First-principles data

The (0001) surface of La2Se3 [R-3c] (13.0 Å film) was studied in r²SCAN, where its electron affinity (EA) equals 4.50 eV.

an In₄S₃Se₃(100) slab [C2] (slab thickness = 14.7 Å) was studied in PBEsol, where its electron affinity (EA) equals 5.40 eV.

The (010) surface of Li3AlGa2O6 [Cm] (13.8 Å film) was studied in r²SCAN, where its electron affinity (EA) equals 3.91 eV.

A freestanding sheet of NiCl₂ [P6₃mc] (3 ML) was studied in TASK, where its electron affinity (EA) equals 5.06 eV.

Within r2SCAN+D3(BJ), an AgGaS₂(100) slab [Pmn2₁] (slab thickness = 7.8 Å) is found to have an electron affinity (EA) of 4.04 eV.

A freestanding sheet of MgAl₂Se₄ [R3̄m] (1L) was studied in r2SCAN+D4, where its electron affinity (EA) equals 3.20 eV.

Within r²SCAN, a freestanding sheet of In₂TeSe (remark: doubtful) is found to have an electron affinity (EA) of 4.39 eV.

a MgZn₂Se₃(100) slab [I4̄m2] (slab thickness = 8.1 Å) was studied in vdW-DF3-opt1, where its electron affinity (EA) equals 4.05 eV.

Within PBEsol, a (010)-cut slab of BeZnS₂ (slab thickness ca. 7 Å, Miller indices {110} referred to the underlying cubic lattice) is found to have an electron affinity (EA) of 3.31 eV.

Within TASK, the (100) surface of SrMgSi [Pnma] (7.7 Å film) is found to have an electron affinity (EA) of 2.30 eV.

Within HSE06, a LiBeN(001) slab [P2₁/c] (slab thickness = 7.1 Å) is found to have an electron affinity (EA) of 3.21 eV.

Within HISS, the (100) surface of CdHg4S2Se3 [Imm2] (6.4 Å film) is found to have an electron affinity (EA) of 4.31 eV.

Within BEEF-vdW, a freestanding sheet of PbSnS₂ [P2₁/c] (1L) is found to have an electron affinity (EA) of 3.16 eV.

a Hg₂Zn₃Se₃Te₂(112̄0) slab [R3m] (slab thickness = 4.2 Å) was studied in PBEsol, where its electron affinity (EA) equals 3.70 eV.

Within HSE12, a CuHfNS(112̄0) slab [R3̄m] (slab thickness = 5.4 Å) is found to have an electron affinity (EA) of 3.98 eV.

Within PBEsol, a Pb₃SnSe₄(110) slab [P4/mmm] (slab thickness = 9.1 Å) is found to have an electron affinity (EA) of 3.82 eV.

Within r²SCAN, a Fr₂AsOF₅(100) slab [I4mm] (slab thickness = 6.4 Å) is found to have an electron affinity (EA) of 1.84 eV.

Within r2SCAN+SOC, a CsSnSb(010) slab [C2/m] (slab thickness = 8.9 Å) is found to have an electron affinity (EA) of 3.10 eV.

Within r²SCAN, a CsClF₆(112̄0) slab [R3̄] (slab thickness = 15.8 Å) is found to have an electron affinity (EA) of 4.59 eV.

Within r2SCAN+D4, an In₅N₂P₃(010) slab [Cm] (slab thickness = 5.8 Å) is found to have an electron affinity (EA) of 4.34 eV.

Within r2SCAN+D4, a Cs₂Cd₂OSe₂(010) slab [C2/m] (slab thickness = 6.5 Å) is found to have an electron affinity (EA) of 2.44 eV.

an In₃Al₂N₂P₃(112̄0) slab [R3m] (slab thickness = 5.7 Å) was studied in optB88-vdW, where its electron affinity (EA) equals 4.62 eV.

a K₂AuCoO₄(010) slab [Amm2] (slab thickness = 6.6 Å) was studied in HISS, where its electron affinity (EA) equals 1.89 eV.

Within PBEsol+D3, a LiSrAs(010) slab [Pnma] (slab thickness = 11.2 Å) is found to have an electron affinity (EA) of 1.55 eV.

Within r2SCAN+SOC, a CsZnAs(010) slab [C2/m] (slab thickness = 6.3 Å) is found to have an electron affinity (EA) of 2.60 eV.

Within r2SCAN+D3(BJ), a freestanding sheet of TiMo₂S₃Se₃ [Cm] (2 ML) (remark: doubtful) is found to have an electron affinity (EA) of 5.75 eV.

Within SOGGA, the (100) surface of BeZnGe2As4 [I-4] (13.8 Å film) is found to have an electron affinity (EA) of 4.25 eV.

Within PBEsol, an InAl₂B₂As₅(010) slab [Cm] (slab thickness = 5.6 Å) is found to have an electron affinity (EA) of 4.97 eV.

Within HSE06+D3, a sheet of In2S3 [Cmc21] (2 layers) is found to have an electron affinity (EA) of 4.65 eV.

a KLiMnCl₆(112̄0) slab [P312] (slab thickness = 9.3 Å) was studied in HSE06 (remark: doubtful: the cell's symmetry or starting geometry may have kept it from a lower structure), where its electron affinity (EA) equals 7.04 eV.

Within r²SCAN, a KPbF₂Br(100) slab [Cmcm] (slab thickness = 5.9 Å) is found to have an electron affinity (EA) of 2.36 eV.

Within PBEsol, a SrCuBiS₃(010) slab [P2₁/m] (slab thickness = 7.9 Å) is found to have an electron affinity (EA) of 3.44 eV.